With PBEsol, we obtain for an NbOI2-type monolayer of NbOBr2 (at +2% strain along the halogen-bridged axis with the other axis held, in a form with no polar shift, on the polar form's lattice) (remark: not checked against measurements) a total energy with respect to the polar structure of 17.79 meV per 8-atom cell.